Simulation summary

crystal	system	functional	remark	result
uncoated rutile-phase SnO2(110)	ordered monolayer of the phosphonic acid C6H2F5O3P (R-PO(OH)2 → RPO3H* + H*, R = pentafluorophenyl, H* on a surface anion), molecules packed at 3.11 per nm², 2 to a cell	rev-vdW-DF2	sensitive to the slab's thickness; protons moved, so the layer isn't quite the equation's product	mean number of bonds to the surface 1.5 per molecule; mean bond length from the molecule's O to the surface's Sn 2.09 Å
bare Ni(111)	ordered monolayer of the phosphonic acid C7H9O3P (R-PO(OH)2 → RPO3H* + ½ H2, R = benzyl), 3.85 molecules per nm², 2 per cell	rev-vdW-DF2	-	mean number of bonds to the surface 3.5 per molecule; mean bond length from the molecule's O to the surface's Ni 2.10 Å
bare rutile TiO2(110)	ordered monolayer of the sulfonic acid C6H6O3S (R-SO3H → RSO3* + H*, R = phenyl, H* on a surface anion), 5.23 molecules per nm², 2 per cell	rev-vdW-DF2	sensitive to the slab's thickness; not every molecule is bonded to the surface; protons moved, so the layer isn't quite the equation's product	mean number of bonds to the surface 1 per molecule; mean bond length from the molecule's O to the surface's Ti 2.11 Å
clean copper (100) surface	ordered monolayer of the phosphonic acid C6H2F5O3P (R-PO(OH)2 → RPO3H* + ½ H2, R = pentafluorophenyl), molecules packed at 3.16 per nm², 2 to a cell	rev-vdW-DF2	-	mean number of bonds to the surface 3.5 per molecule; mean bond length from the molecule's O to the surface's Cu 2.21 Å
clean platinum (111) surface	ordered monolayer of the carboxylic acid C7HF5O2 (R-COOH → RCOO* + ½ H2, R = pentafluorophenyl), molecules packed at 4.28 per nm², 2 to a cell	rev-vdW-DF2	-	mean number of bonds to the surface 2 per molecule; mean bond length from the molecule's O to the surface's Pt 2.12 Å
bare w-ZnO(10-10)	ordered monolayer of the carboxylic acid C7H6O2 (R-COOH → RCOO* + H*, R = phenyl, H* on a surface anion), molecules packed at 2.39 per nm², 2 to a cell	rev-vdW-DF2	-	mean number of bonds to the surface 2 per molecule; mean bond length from the molecule's O to the surface's Zn 2.01 Å
bare tetragonal SrTiO3(001), SrO-ended	ordered monolayer of the thiol C6H6S (R-SH → RS* + H*, R = phenyl, H* on a surface anion), molecules packed at 2.2 per nm², 2 to a cell	rev-vdW-DF2	-	mean number of bonds to the surface 4 per molecule; mean bond length from the molecule's S to the surface's Sr 3.17 Å; mean bond length from the molecule's C to the surface's Sr 3.12 Å
bare W(110)	ordered monolayer of the carboxylic acid C8H8O2 (R-COOH → RCOO* + ½ H2, R = benzyl), 3.54 molecules per nm², 1 per cell	rev-vdW-DF2	-	mean number of bonds to the surface 2 per molecule; mean bond length from the molecule's O to the surface's W 2.09 Å
clean gold (111) surface	ordered monolayer of the phosphonic acid C6H2F5O3P (R-PO(OH)2 → RPO3H* + ½ H2, R = pentafluorophenyl), molecules packed at 3.43 per nm², 2 to a cell	rev-vdW-DF2	without the herringbone reconstruction	mean number of bonds to the surface 2 per molecule; mean bond length from the molecule's O to the surface's Au 2.32 Å
(-111) face of bare monoclinic HfO2	ordered monolayer of the phosphonic acid C7H9O3P (R-PO(OH)2 → RPO3H* + H*, R = benzyl, H* on a surface anion), molecules packed at 4.58 per nm², 2 to a cell	rev-vdW-DF2	a proton has passed between the heads, so the equation gives their average form	mean number of bonds to the surface 1.5 per molecule; mean bond length from the molecule's O to the surface's Hf 2.14 Å
bare MgO(100)	ordered monolayer of the thiol C6H6S (R-SH → RS* + H*, R = phenyl, H* on a surface anion), 4.55 molecules per nm², 2 per cell	rev-vdW-DF2	protons moved, so the layer isn't quite the equation's product	mean number of bonds to the surface 1 per molecule; mean bond length from the molecule's S to the surface's Mg 2.72 Å